DFT results

Crystal, System, Method, Remark, Result
aqueous cleavage of the Ti-N bond of Ti(OOH)(OH)2-NHTi(OH)3 (a cluster model of titanium nitride in peroxide) by HCl, "explicit solvation by 3 extra waters, 1 molar etchant in preassociated form, bond from metal to entering group formed first", r²SCAN-D4/SMD//B3LYP-D4, "this method missed its lab check; the metal has fewer neighbors than in many solids, so may react far more easily than its film; the metal may hold too few waters; ωB97M-V's barriers on metals are below measured ones; forms with a further bridge, which can be much lower, were left out", "Gibbs energy barrier at 25 °C (largest rise from the reactants or any minimum reached first) 37.1 kJ/mol; log10 of the Eyring rate per bond in s⁻¹ (25 °C, 1 mol/L of preassociated etchant) 6.3"
aqueous cleavage of the B-O bond of [B(OH)3-OSiH3]⁻ (a cluster model of borosilicate glass) by water, "3 further explicit waters, in pure water, dissociative path", PBE0-D3(BJ)/SMD//B3LYP-D4, this method missed its lab check, "Gibbs energy barrier at 25 °C (largest rise from the reactants or any minimum reached first) 38.1 kJ/mol; log10 of the Eyring rate per bond in s⁻¹ (25 °C, in pure water) 6.1"
the aqueous cleavage of the Si-C bond of Si(NH2)3-CH2SiH3 (a cluster model of SiCN) by OH⁻, "3 further explicit waters, etchant at 1 mol/L, associative path", r²SCAN-D4/SMD//B3LYP-D4, this method missed its lab check, "Gibbs energy barrier at 25 °C (largest rise from the reactants or any minimum reached first) 98.6 kJ/mol; log10 of the Eyring rate per bond in s⁻¹ (25 °C, 1 mol/L of etchant) -4.5"
Si cluster model SiH2(OH)-SiH2F undergoing Si-Si oxidation by aqueous peroxyacetic acid, "1 M etchant, +3 explicit H2O, multi-step oxidation", ωB97M-V/SMD//B3LYP-D4, this method missed its lab check, "Gibbs energy barrier at 25 °C (largest rise from the reactants or any minimum reached first) 64.2 kJ/mol; log10 of the Eyring rate per bond in s⁻¹ (25 °C, 1 mol/L of etchant) 1.5; log10 of the second-order Eyring rate constant per bond in L mol⁻¹ s⁻¹ (25 °C, dilute limit) 1.5"
aqueous cleavage of the Hf-N bond of Hf(NH2)3-NHHf(NH2)3 (a cluster model of a nitrogen-rich nitride of Hf) by HF, "3 additional explicit water molecules, 1 M etchant, pathway in which the metal first binds the incoming group", r²SCAN-D4/SMD//B3LYP-D4, "this method missed its lab check; the metal has fewer neighbors than in many solids, so may react far more easily than its film; the metal may hold too few waters; ωB97M-V's barriers on metals are below measured ones; forms with a further bridge, which can be much lower, were left out", "Gibbs energy barrier at 25 °C (largest rise from the reactants or any minimum reached first, even off the path) 40.6 kJ/mol; log10 of the Eyring rate per bond in s⁻¹ (25 °C, 1 mol/L of etchant) 5.7"
"Zn–O scission by H2PO4⁻(aq) in a cluster model of In, Ga, Zn or Sn oxide such as IGZO or ITO (Zn(OH)(H2O)2–OZn(OH)(H2O)2)", "3 additional explicit waters, etchant concentration 1 mol L⁻¹, via initial coordination of the entering ligand to the metal, not the lowest route located", r²SCAN-D4/SMD//B3LYP-D4, "this method missed its lab check; the metal has fewer neighbors than in many solids, so may react far more easily than its film; the metal may hold too few waters; ωB97M-V's barriers on metals are below measured ones; forms with a further bridge, which can be much lower, were left out", Gibbs energy barrier at 25 °C (largest rise from the reactants or any minimum reached first) 28.6 kJ/mol
"Si–C scission (cluster: Si(OH)3-CH3, model for: low-k OSG, etchant: aq. OH⁻)", "associative attack at 1 molar etchant, with 3 more water molecules included explicitly", r²SCAN-D4/SMD//B3LYP-D4, this method missed its lab check, "Gibbs energy barrier at 25 °C (largest rise from the reactants or any minimum reached first) 128.5 kJ/mol; log10 of the Eyring rate per bond in s⁻¹ (25 °C, 1 mol/L of etchant) -9.7"
aqueous cleavage of the Ti-N bond of Ti(NH2)3-NHTi(NH2)3 (a cluster model of a nitrogen-rich nitride of Ti) by F⁻, "3 additional explicit water molecules, 1 M etchant, pathway in which the metal first binds the incoming group", ωB97M-V/SMD//B3LYP-D4, "this method missed its lab check; rough, as its top isn't a saddle; the metal has fewer neighbors than in many solids, so may react far more easily than its film; the metal may hold too few waters; ωB97M-V's barriers on metals are below measured ones; forms with a further bridge, which can be much lower, were left out", "Gibbs energy barrier at 25 °C (largest rise from the reactants or any minimum reached first) 37.9 kJ/mol; log10 of the Eyring rate per bond in s⁻¹ (25 °C, 1 mol/L of etchant) 6.2"
"aqueous etch step in which water, assisted by NH3, cleaves the Si-Si bond of the Si cluster model SiH(SiH3)2-SiH3", "associative attack at 1 molar etchant, with 3 more water molecules included explicitly", LC-ωPBE-D3(BJ)/SMD//B3LYP-D4, this method missed its lab check, "Gibbs energy barrier at 25 °C (largest rise from the reactants or any minimum reached first) 113.3 kJ/mol; log10 of the Eyring rate per bond in s⁻¹ (25 °C, 1 mol/L of etchant) -7.1"
"Si-N bond breaking by acid hydrolysis (H3O⁺ in water, Si3N4 cluster model Si(NH2)2F-NHSiH3)", "6 additional explicit waters, etchant concentration 1 mol/L, associative mechanism, alternative to the lowest-energy path located", ωB97M-V/C-PCM//B3LYP-D4, this method missed its lab check; ωB97M-V's Si-N barriers are far below those from measured etch rates, Gibbs energy barrier at 25 °C (largest rise from the reactants or any minimum reached first) 45.8 kJ/mol
wet-etch step in which aqueous OH⁻ breaks the Ge-O bond of the GeO2 cluster model GeCl(OH)2-OGeH3, "3 additional explicit waters, etchant concentration 1 mol/L, associative mechanism, alternative to the lowest-energy path located", ωB97M-V/SMD//B3LYP-D4, this method missed its lab check, Gibbs energy barrier at 25 °C (largest rise from the reactants or any minimum reached first) 65.1 kJ/mol
Ge–N bond cleavage in Ge(OH)3-NH2 (a cluster model of the oxidized germanium nitride surface) by F⁻ in aqueous solution, "associative attack at 1 molar etchant, with 3 more water molecules included explicitly", ωB97M-V/C-PCM//B3LYP-D4, this method missed its lab check, "Gibbs energy barrier at 25 °C (largest rise from the reactants or any minimum reached first) 31.3 kJ/mol; log10 of the Eyring rate per bond in s⁻¹ (25 °C, 1 mol/L of etchant) 7.3"
hydrolytic Si–N scission mediated by aqueous HF in a Si(NH2)2(OH)-NHSiH3 cluster representing silicon nitride, "associative attack at 1 molar etchant, with 3 more water molecules included explicitly", ωB97M-V/C-PCM//B3LYP-D4, "this method missed its lab check; probably overstates the barrier, as another protonated group would leave first; ωB97M-V's Si-N barriers are far below those from measured etch rates", "Gibbs energy barrier at 25 °C (largest rise from the reactants or any minimum reached first, even off the path) 58.6 kJ/mol; log10 of the Eyring rate per bond in s⁻¹ (25 °C, 1 mol/L of etchant) 2.5"
"aqueous etch step in which water, assisted by HF, cleaves the Si-Si bond of the Si cluster model Si(SiH3)F2-SiH3", "associative attack at 1 molar etchant, with 3 more water molecules included explicitly", LC-ωPBE-D3(BJ)/SMD//B3LYP-D4, this method missed its lab check, "Gibbs energy barrier at 25 °C (largest rise from the reactants or any minimum reached first) 109.9 kJ/mol; log10 of the Eyring rate per bond in s⁻¹ (25 °C, 1 mol/L of etchant) -6.5"
Ta-N bond breaking by aqueous H3PO4 etchant on surface-oxidized Ta nitride (surface cluster model TaO(OH)2-NHTaO(OH)2), "3 additional explicit waters, etchant concentration 1 mol L⁻¹, via initial coordination of the entering ligand to the metal, not the lowest route located", PBE0-D3(BJ)/SMD//B3LYP-D4, "this method missed its lab check; the metal has fewer neighbors than in many solids, so may react far more easily than its film; the metal may hold too few waters; ωB97M-V's barriers on metals are below measured ones; forms with a further bridge, which can be much lower, were left out", Gibbs energy barrier at 25 °C (largest rise from the reactants or any minimum reached first) 60.6 kJ/mol
"aqueous acidic Si–N hydrolysis in a silicon nitride cluster model (ring Si(NH2)2NH(SiH2NH), site Si(NH2)2-NH, acid H3O⁺)", "associative pathway, second alternative to the lowest one located, 3 additional explicit waters, etchant concentration 1 mol/L", r²SCAN-D4/SMD//B3LYP-D4, this method missed its lab check; a structure keeps a stray imaginary mode; ωB97M-V's Si-N barriers are far below those from measured etch rates, Gibbs energy barrier at 25 °C (largest rise from the reactants or any minimum reached first) 17.8 kJ/mol